compound; case; functional; remark; Arrhenius activation energy referenced to the adsorbed state at 250 °C [eV]; log10[k(250 °C)/s⁻¹] for the adsorbed precursor state reacting; log10 of the rate constant of the reverse reaction in s⁻¹ at 250 °C; Arrhenius activation energy for product desorption into the gas phase at 250 °C [eV]; log10(k_des/s⁻¹) of the gaseous product at 250 °C; log10 of the reactive sticking probability at 250 °C
amorphous SiO2 with 4.1 OH per 100 Å² of surface; "reaction O-H* + Ru(EtCp)2 → O-Ru(EtCp)* + EtCpH (Ru(EtCp)2 = bis(ethylcyclopentadienyl)ruthenium) at a full inhibitor layer of dichlorodimethylsilane (bound by SiMe2Cl2 + H* → SiC2H6Cl* + HCl; 2.8 per nm²), less one molecule per cell,, surface cell area 1.45 nm², p = 10 Pa"; transition-state theory on HSE06-D3(BJ)//r²SCAN+rVV10; "not checked against measurements; one patch of a glass that a learned potential made; the slab has a lower form; with estimated vibrations"; 2.80; -15.9; 7.1; 0.50; 12.9; -26.2